Simulation summary

Formula	Space group	System	Method	Remark	Result
Cd2SnO4	Pbam, No. 55	-	PBE+D3	-	theoretical min. direct gap 0.555 eV
In2Al3As5	Cm, No. 8	neutral As vacancy (next to 4 Al), 30-atom cell, from the pure elements	PBEsol+D3(BJ)	doubtful: it includes the strain energy of another functional's geometry	defect formation energy 4.24 eV
CeNi2Ge2	I4/mmm, No. 139	-	MACE-MPA-0 (machine-learned potential)	-	volume 16.7 A^3/atom
Al2SeS	P3m1, No. 156	two-dimensional (2D) nanosheet, 1 layer	DFT-LDA	-	cleavage energy Ecl 0.13 J m-2
Mg3ZnS4	P-6m2, No. 187	-	GGA-PBEsol	-	theoretical electronic band gap 1.62 eV
TiNbLi2	P4/mmm, No. 123	-	r²SCAN	-	volume 15.4 A^3/atom
hcp Mg	-	-	GGA-PBE	-	electronic DOS in a window of about ±0.4 eV centered on the Fermi energy 0.398 states/eV per atom
Ga2AlAs3	P3m1	(11-20) surface, 6.1 Å film	SCAN	-	electron affinity 4.84 eV
Sr2HfZrO6	I4/m, No. 87	(100) slab, 5.7 Å film	GGA-PBEsol	-	average nearest-neighbor distance 2.080 angstrom; slab thickness d between the centres of the outermost atoms 4.710 angstrom; shortest interatomic distance 1.912 angstrom
BiSbSTe2	R3m, No. 160	-	PBE+D3(BJ)	-	second-order elastic constant C33 44.99 GPa; second-order elastic constant C44 28.18 GPa
SnO	Pmn21, No. 31	Sn-site Bi, 6.25% Bi	PBE+D3(BJ)	-	unit-cell parameter a 3.357 angstrom; lattice constant b 5.698 angstrom; lattice parameter c 3.789 angstrom; mean distance between the dopant and its 3 nearest neighbours 2.197 angstrom; atomic volume change ΔΩ/Ω0 -2.413 %
thortveitite (Sc2Si2O7)	-	neutral Sc vacancy, 33-atom cell, from the pure elements	MACE-MPA-0+D3(BJ) (machine-learned potential)	-	defect formation energy 13.94 eV
Al7P3As2Sb2	R3m, No. 160	neutral Sb vacancy (site 1 of 2), 56-atom cell, from the pure elements	SCAN	doubtful: it includes the strain energy of another functional's geometry	defect formation energy 3.02 eV
1T-SnSe2	P-3m1	sheet, 3 layers	PBE+D3(BJ)	-	electron band mass 0.44 m_0
TaWMoP3	P3m1, No. 156	neutral Mo vacancy, 24-atom cell	DFT-LDA	-	average outward relaxation of the first-neighbor shell around the defect -0.080 angstrom; maximum host-atom displacement Δr_max 0.087 angstrom
NiCu2	Immm	neutral Cu vacancy, 27-atom cell	DFT-LDA	-	electronic DOS in a window of about ±0.4 eV centered on the Fermi energy 0.922 states/eV per atom
TiMg	Pm-3m, No. 221	(110) slab, 9.4 Å film	PW91	-	electronic DOS in a window of about ±0.2 eV centered on the Fermi energy 1.384 states/eV per atom
ZrC	-	(001) surface slab, about 12 Å thick, with Nb for the outermost Zr	GGA-PBE	-	theoretical electronic band gap 0.00 eV
AgInSn	Amm2, No. 38	(010) slab, 3.5 Å film	GGA-PBEsol	-	work function Φ 4.09 eV
AlGa5P6	Cm, No. 8	(010) slab, 5.8 Å film	GGA-PBE	-	average nearest-neighbor distance 2.360 angstrom; slab thickness d between the centres of the outermost atoms 4.309 angstrom; shortest interatomic distance 2.342 angstrom
monoclinic CoGe	-	(100) slab, 11.3 Å film	GGA-PBEsol	-	work function Φ 4.56 eV
La2Y2ScAl3O12	P-4, No. 81	-	MACE-MPA-0 (machine-learned potential)	doubtful: the cell and its end members may not have kept one structure	mixing enthalpy with respect to I-42m LaYAl2O6 and I-42m LaYSc2O6 8.826 meV per atom
silver subfluoride (Ag2F)	P-3m1, No. 164	(11-20) slab, 6.1 Å film	r2SCAN+SOC	doubtful: it includes the strain energy of another functional's geometry	γ_surf 0.81 J m-2
GeSiO4	P21/c	(001) surface, 7.0 Å film	GGA-PBEsol	-	theoretical min. direct gap 2.877 eV
AuAg9InSn	Pm, No. 6	Ag-site Mg (next to 8 Ag, 2 Au and 2 Sn), 1 in 18	GGA-PBEsol	-	electronic DOS in a window of about ±0.4 eV centered on the Fermi energy 0.290 states/eV per atom
GeSb2SeTe3	-	neutral Sb vacancy (next to 3 Se and 3 Te) in a sheet, 28-atom cell, from the pure elements	GGA-PBE	doubtful: it includes the strain energy of another functional's geometry	defect formation energy 0.56 eV
Ti3NbSi8	Amm2, No. 38	-	PW91	-	electronic DOS in a window of about ±0.4 eV centered on the Fermi energy 0.332 states/eV per atom
HfTiGe2O8	I-4m2, No. 119	Ge-site Ga (site 1 of 2), 1 in 4	SCAN	-	net spin magnetisation per cell 1 μB; maximum local spin moment 0.116 μB
orthorhombic NaBF4	-	(001) slab, 13.8 Å film	r²SCAN	-	IP 9.77 eV
HfTi4S3Se7	P3m1, No. 156	S-site P (site 3 of 3), 16.7% P	DFT-LDA	-	electronic DOS in a window of about ±0.4 eV centered on the Fermi energy 0.323 states/eV per atom
CsNaF2	R-3m, No. 166	-	PET-MAD-S 1.6+D3(BJ) (machine-learned potential)	-	incompressibility 35 GPa
orthorhombic PtSi	Pnma, No. 62	(010) slab, 3.6 Å film	GGA-PBE	-	average nearest-neighbor distance 2.441 angstrom; slab thickness d between the centres of the outermost atoms 2.624 angstrom; shortest interatomic distance 2.441 angstrom